First-principles data

| Formula | Symmetry | Case | Method | Result |
|---|---|---|---|---|
| tetragonal NiBaGe3 | I4mm | - | DFT (PBEsol) | electronic density of states near the Fermi level (within about 0.2 eV) 0.356 states/eV per atom |
| Cs2NaSmCl6 | Fm-3m | at 2 GPa | DFT (r2SCAN) | electronic density of states near the Fermi level (within about 0.2 eV) 0.826 states/eV per atom; near-EF spin polarization 100 %; highest spin moment of any atom 4.970 μ_B |
| cubic InCuIrTi | F-43m | ε_biax = +1.6% in the (111) plane | SCAN | electronic density of states near the Fermi level (within about 0.2 eV) 0.789 states/eV per atom; Fermi-surface average of vF 3.132 10⁵ m/s |
| α-tungsten carbide | - | ε_biax = +0.75% in the (11-20) plane | DFT (PBEsol) | electronic density of states near the Fermi level (within about 0.2 eV) 0.145 states/eV per atom; E_strained − E_unstrained 2.880 meV atom⁻¹; half-trace of the in-plane stress tensor (compression negative) 6.731 GPa |